Computed values

| crystal | case | method | remark | core-level W 4f7/2 binding energy (from the Fermi level, calibrated to one measured line) [eV] | core-level W 4f7/2 binding-energy shift (relative to the substrate's own line) [eV] |
|---|---|---|---|---|---|
| bare W(110) | surface W atom (bonded to 10 W, and to O of the adsorbate; level with the adsorbate-free surface's top heavy atom; one of 2 alike) beside reacted MoOCl4 (split into Cl2Mo (on W), O (on W) and 2 × Cl (on W)), coverage 0.88 per nm² | PBEsol ΔSCF on r2SCAN+rVV10 geometries | its lab check passed, but had no case like this; other products may be lower | 31.41 | 0.02 |